Crystal, Case, Functional, Remark, Result
m-hafnium oxide, "nearest-neighbor Nᵢ–Hᵢ pair, net spin 0 μB at charge 0 and 1 μB at charge -1", DD-r2SCAN + one-dimensional multiphonon theory with HSE06 coupling, "a lower electronic state was found; one charge is never the lowest (negative U); the host also self-traps holes; other routes probably dominate; such values missed their lab check badly, and real capture can be far faster", "σp (direct multiphonon, 300 K, q = -1) 5.7e-20 cm²"
4H-silicon carbide, "W(Si) defect, on the quasi-cubic site of Si, net spin 1 μB at charge +1 and 2 μB at charge 0", HSE06 + one-dimensional multiphonon theory, "from an extrapolated curve; other routes probably dominate; such values missed their lab check badly, and real capture can be far faster", "σp (direct multiphonon, 300 K, q = 0) 5.5e-24 cm²; σp (direct multiphonon, 150 K, q = 0) 3e-24 cm²; σp (direct multiphonon, 450 K, q = 0) 1.7e-23 cm²; hole capture coefficient Cp at 300 K by direct multiphonon capture, initial charge state 0 5e-17 cm³/s; Ea(σp) near 300 K, q = 0 before capture 0.05 eV"